orthorhombic CaCl₂·2H₂O (Pbcn, orthorhombic) / HSE06 / calculated band gap E_g: 6.88 eV
orthorhombic Cu₄Te₅Se (Pmmn, orthorhombic) / HSE06 / calculated band gap E_g: 0.00 eV